Relaxed structures from a DFT study of Ti on Ge's site in Ge4Se3S (P-1)

They can include metastable forms and reference structures, such as a clean host or a free molecule. Learned potentials proposed many of the starting structures, and made any amorphous part.

A periodic cell (Ge31S8Se24Ti, charge +2), relaxed in DD-RSH-CAM with forces of up to 0.15 eV/Å left:
64
Lattice="-11.7588 0.0165 -0.0215 3.5389 -2.9523 -10.8487 -3.7098 -11.5476 0.0072" pbc="T T T"
Ge -11.732 -13.42 -9.52
Ge -5.874 -13.442 -9.499
Ge -3.454 -10.574 -9.489
Ge -9.316 -10.545 -9.451
Ge -6.961 -7.659 -9.522
Ge -1.099 -7.67 -9.52
Ge 1.333 -4.808 -9.427
Se -2.494 -13.819 -9.255
Se -3.601 -8.031 -9.267
Ge -4.495 -4.818 -9.348
Se -5.97 -10.914 -9.222
Se -0.084 -10.9 -9.25
Se -9.468 -8.023 -9.23
Se -7.041 -5.138 -9.175
Se -1.183 -5.144 -9.184
Se -8.349 -13.809 -9.103
S -8.884 -10.886 -7.078
S -2.99 -10.933 -7.12
S -9.976 -5.116 -7.1
Se -6.535 -7.999 -7.016
Se -0.668 -8.021 -6.998
S -4.073 -5.174 -7.002
Se -7.637 -2.186 -7.028
Se -1.698 -2.249 -6.977
Ge -2.876 -13.347 -6.791
Ge -0.597 -10.566 -6.782
Ge -4.004 -7.616 -6.759
Ge -8.866 -13.26 -6.683
Ge -6.489 -10.53 -6.744
Ge -9.899 -7.533 -6.73
Ge -1.696 -4.8 -6.701
Ge -7.602 -4.729 -6.719
Ge -3.081 -1.369 -4.389
Ge -1.845 -6.912 -4.33
Ge -4.196 -9.856 -4.175
Ge -7.912 -6.922 -4.215
Ge -5.454 -4.048 -4.244
Ge -10.326 -9.547 -4.096
Ge 0.31 -3.822 -4.095
Se -10.623 -12.087 -3.864
Se -5.396 -6.56 -3.862
Se -11.205 -6.377 -3.862
Se -4.036 -12.378 -3.764
S -1.771 -9.753 -3.754
S -7.922 -9.319 -3.827
S -3.052 -3.696 -3.848
S -9.169 -3.051 -3.807
Ti -13.143 -12.215 -3.629
Se -3.584 -0.735 -1.863
Se -2.419 -6.577 -1.791
Se -6.036 -3.521 -1.769
Se -4.833 -9.449 -1.733
Se -8.364 -6.305 -1.729
Se -10.731 -9.231 -1.58
Se -11.912 -3.604 -1.594
Ge -7.376 -9.756 -1.504
Ge -8.539 -3.786 -1.503
Ge -13.222 -9.574 -1.351
Ge -4.918 -6.92 -1.381
Ge -2.66 -4.036 -1.428
Ge -6.075 -1.023 -1.449
Ge -10.836 -6.692 -1.313
Se -9.433 -0.653 -1.269
Ge -0.256 -1.121 -1.185

A periodic cell (Ge31S8Se24Ti, charge +1, net moment 1 μB), relaxed in DD-RSH-CAM:
64
Lattice="-11.7588 0.0165 -0.0215 3.5389 -2.9523 -10.8487 -3.7098 -11.5476 0.0072" pbc="T T T"
Ge -11.762 -13.399 -9.452
Ge -5.88 -13.399 -9.499
Ge -3.529 -10.492 -9.548
Ge -1.095 -7.694 -9.499
Ge -6.971 -7.608 -9.541
Ge -9.326 -10.566 -9.415
Ge -4.49 -4.76 -9.388
Ge 1.384 -4.831 -9.398
Se -6.026 -10.873 -9.218
Se -9.47 -8.026 -9.223
Se -3.612 -7.977 -9.223
Se -1.132 -5.164 -9.182
Se -7.025 -5.069 -9.199
Se -8.365 -13.779 -9.127
Se -2.469 -13.818 -9.107
Se -0.105 -10.911 -9.079
S -3.119 -10.845 -7.141
S -9.954 -5.196 -7.061
S -8.878 -10.867 -7.042
Se -0.679 -8.061 -6.951
Se -6.561 -7.931 -7.023
S -4.035 -5.124 -7.031
Se -1.659 -2.201 -6.959
Se -7.621 -2.22 -6.886
Ge -2.939 -13.182 -6.722
Ge -6.498 -10.472 -6.701
Ge -0.786 -10.548 -6.68
Ge -9.88 -7.612 -6.704
Ge -4.029 -7.53 -6.696
Ge -7.586 -4.823 -6.686
Ge -1.64 -4.774 -6.687
Ge -8.786 -13.252 -6.595
Ti -8.857 -1.339 -4.618
Ge -10.208 -9.715 -4.161
Ge -4.398 -9.708 -4.072
Ge -7.911 -6.934 -4.14
Ge -2.07 -6.912 -4.116
Ge -5.42 -3.962 -4.139
Ge 0.384 -4.021 -4.14
Ge -3.095 -1.156 -4.136
Se -10.13 -12.256 -3.969
S -8.993 -3.633 -3.91
Se -4.272 -12.27 -3.849
S -7.838 -9.333 -3.799
S -2.018 -9.31 -3.795
Se -11.302 -6.52 -3.838
Se -5.389 -6.51 -3.839
S -3.048 -3.564 -3.774
Se -9.351 -0.729 -2.104
Se -10.759 -9.382 -1.666
Se -11.835 -3.595 -1.665
Se -5.989 -3.575 -1.668
Se -4.899 -9.358 -1.581
Se -2.491 -6.464 -1.611
Se -8.366 -6.444 -1.646
Se -3.542 -0.687 -1.649
Ge -13.252 -9.808 -1.501
Ge -8.515 -3.89 -1.508
Ge -7.421 -9.7 -1.425
Ge -2.609 -3.916 -1.399
Ge -0.024 -1.091 -1.388
Ge -6.077 -1.047 -1.435
Ge -10.863 -6.846 -1.332
Ge -4.993 -6.82 -1.331

A periodic cell (Ge31S8Se24Ti, net moment 2 μB), relaxed in DD-RSH-CAM:
64
Lattice="-11.7588 0.0165 -0.0215 3.5389 -2.9523 -10.8487 -3.7098 -11.5476 0.0072" pbc="T T T"
Ge -6.974 -7.622 -9.56
Ge -11.764 -13.419 -9.48
Ge -5.893 -13.407 -9.519
Ge -3.52 -10.5 -9.533
Ge -1.099 -7.683 -9.506
Ge -9.327 -10.569 -9.424
Ge -4.504 -4.774 -9.42
Ge 1.38 -4.833 -9.401
Se -8.378 -13.793 -9.152
Se -6.021 -10.881 -9.22
Se -9.473 -8.033 -9.22
Se -3.613 -7.983 -9.217
Se -1.139 -5.161 -9.167
Se -7.035 -5.095 -9.207
Se -2.484 -13.828 -9.13
Se -0.105 -10.921 -9.104
S -8.876 -10.879 -7.051
S -3.105 -10.861 -7.147
S -9.942 -5.183 -7.057
Se -0.675 -8.052 -6.969
Se -6.553 -7.952 -7.04
S -4.049 -5.125 -7.049
Se -1.699 -2.2 -6.987
Se -7.599 -2.237 -6.941
Ge -2.965 -13.228 -6.711
Ge -6.495 -10.489 -6.705
Ge -0.758 -10.547 -6.688
Ge -9.879 -7.597 -6.698
Ge -4.031 -7.53 -6.695
Ge -7.566 -4.814 -6.68
Ge -1.664 -4.766 -6.674
Ge -8.785 -13.273 -6.622
Ti -8.867 -1.276 -4.637
Ge -10.178 -9.752 -4.156
Ge -11.277 -4.021 -4.188
Ge -4.405 -9.701 -4.064
Ge -7.917 -6.929 -4.122
Ge -2.061 -6.928 -4.119
Ge -5.449 -3.925 -4.112
Ge -3.129 -1.12 -4.12
Se -10.077 -12.256 -3.929
S -8.936 -3.703 -3.908
Se -4.299 -12.245 -3.823
S -7.811 -9.33 -3.781
S -2.023 -9.319 -3.769
Se -11.298 -6.554 -3.842
Se -5.401 -6.482 -3.832
S -3.074 -3.538 -3.778
Se -9.392 -0.707 -2.003
Se -10.753 -9.398 -1.665
Se -11.824 -3.585 -1.693
Se -4.892 -9.329 -1.574
Se -8.363 -6.454 -1.634
Se -2.489 -6.437 -1.624
Se -5.999 -3.564 -1.648
Se -3.535 -0.667 -1.628
Ge -13.263 -9.806 -1.456
Ge -8.545 -3.886 -1.538
Ge -7.416 -9.68 -1.406
Ge -2.592 -3.893 -1.421
Ge -0.048 -1.077 -1.357
Ge -6.076 -1.024 -1.426
Ge -10.859 -6.869 -1.34
Ge -4.991 -6.794 -1.329

A periodic cell (Ge31S8Se24Ti, charge -1, net moment 3 μB), relaxed in DD-RSH-CAM:
64
Lattice="-11.7588 0.0165 -0.0215 3.5389 -2.9523 -10.8487 -3.7098 -11.5476 0.0072" pbc="T T T"
Ge -5.866 -13.444 -9.479
Ge -3.519 -10.501 -9.501
Ge -6.979 -7.667 -9.547
Ge -1.076 -7.645 -9.459
Ge -11.717 -13.455 -9.444
Ge -9.364 -10.587 -9.386
Ge -4.498 -4.799 -9.432
Ge 1.378 -4.776 -9.377
Se -8.386 -13.811 -9.213
Se -6.023 -10.897 -9.24
Se -9.484 -8.046 -9.208
Se -3.606 -7.972 -9.229
Se -7.025 -5.134 -9.221
Se -1.147 -5.103 -9.198
Se -2.444 -13.781 -9.07
Se -0.125 -10.97 -9.013
S -3.162 -10.813 -7.107
S -9.935 -5.154 -7.05
S -4.06 -5.138 -7.065
S -8.854 -10.927 -7.043
Se -6.545 -7.993 -7.043
Se -0.691 -7.986 -6.97
Se -1.759 -2.194 -6.987
Se -7.516 -2.3 -6.937
Ge -8.675 -13.347 -6.685
Ge -6.478 -10.534 -6.73
Ge -9.943 -7.566 -6.696
Ge -4.022 -7.548 -6.719
Ge -7.533 -4.844 -6.698
Ge -1.672 -4.734 -6.707
Ge -2.869 -13.144 -6.631
Ge -0.838 -10.667 -6.589
Ti -8.804 -1.31 -4.655
Ge -10.171 -9.744 -4.172
Ge -11.297 -4.014 -4.203
Ge -6.85 -12.652 -4.122
Ge -4.419 -9.688 -4.068
Ge -7.924 -6.923 -4.141
Ge -2.076 -6.91 -4.137
Ge -5.455 -3.916 -4.121
Se -10.038 -12.252 -3.945
S -8.935 -3.735 -3.943
Se -4.317 -12.235 -3.822
S -7.805 -9.323 -3.783
S -2.037 -9.296 -3.782
Se -11.313 -6.544 -3.848
Se -5.409 -6.47 -3.829
S -3.086 -3.527 -3.773
Se -9.392 -0.699 -2.03
Se -10.755 -9.395 -1.679
Se -11.828 -3.573 -1.699
Se -6.02 -3.551 -1.663
Se -4.897 -9.318 -1.572
Se -8.378 -6.455 -1.641
Se -2.504 -6.419 -1.623
Ge -8.567 -3.887 -1.569
Se -3.536 -0.654 -1.627
Ge -13.263 -9.796 -1.471
Ge -7.422 -9.671 -1.405
Ge -2.6 -3.875 -1.414
Ge -0.046 -1.062 -1.366
Ge -6.084 -1.004 -1.439
Ge -10.874 -6.867 -1.345
Ge -5.002 -6.782 -1.323

A periodic cell (Ge31S8Se24Ti, charge -2, net moment 2 μB), relaxed in DD-RSH-CAM:
64
Lattice="-11.7588 0.0165 -0.0215 3.5389 -2.9523 -10.8487 -3.7098 -11.5476 0.0072" pbc="T T T"
Ge -5.861 -13.464 -9.477
Ge -6.984 -7.711 -9.533
Ge -4.529 -4.826 -9.458
Ge -11.698 -13.467 -9.433
Ge -3.467 -10.512 -9.417
Ge -1.056 -7.574 -9.419
Ge 1.338 -4.679 -9.358
Se -8.411 -13.83 -9.296
Se -5.988 -10.894 -9.26
Ge -9.376 -10.606 -9.336
Se -9.482 -8.062 -9.184
Se -3.593 -7.966 -9.236
Se -7.053 -5.178 -9.246
Se -1.191 -5.012 -9.223
Se -2.426 -13.699 -8.989
Se -0.121 -11.01 -8.909
S -9.946 -5.102 -7.052
S -4.117 -5.139 -7.087
S -8.794 -11 -7.031
S -3.194 -10.755 -7.015
Se -6.532 -8.029 -7.039
Se -0.71 -7.849 -6.975
Se -7.437 -2.367 -6.958
Se -1.894 -2.164 -7.011
Ge -6.423 -10.582 -6.757
Ge -4.829 -1.894 -6.764
Ge -4.017 -7.551 -6.742
Ge -10.02 -7.506 -6.687
Ge -7.528 -4.873 -6.727
Ge -1.735 -4.67 -6.728
Ge -2.676 -13.048 -6.535
Ge -0.877 -10.881 -6.48
Ti -8.717 -1.378 -4.687
Ge 0.461 -4.013 -4.253
Ge -10.183 -9.756 -4.221
Ge -7.934 -6.927 -4.152
Ge -2.081 -6.909 -4.158
Ge -6.86 -12.648 -4.119
Ge -4.436 -9.68 -4.071
Ge -5.468 -3.907 -4.122
S -8.925 -3.768 -3.959
Se -10.008 -12.256 -3.923
Se -11.32 -6.546 -3.858
Se -4.338 -12.222 -3.82
S -7.804 -9.323 -3.784
S -2.053 -9.288 -3.785
Se -5.42 -6.461 -3.821
S -3.099 -3.521 -3.759
Se -9.386 -0.713 -2.091
Se -10.77 -9.394 -1.716
Se -11.825 -3.57 -1.737
Se -6.029 -3.549 -1.661
Se -4.906 -9.307 -1.563
Se -8.393 -6.462 -1.643
Se -2.51 -6.411 -1.628
Ge -8.578 -3.897 -1.577
Se -3.538 -0.643 -1.621
Ge -13.272 -9.812 -1.49
Ge -7.433 -9.658 -1.413
Ge -10.892 -6.873 -1.359
Ge -2.588 -3.871 -1.401
Ge -0.038 -1.065 -1.382
Ge -6.089 -0.997 -1.413
Ge -5.008 -6.772 -1.318
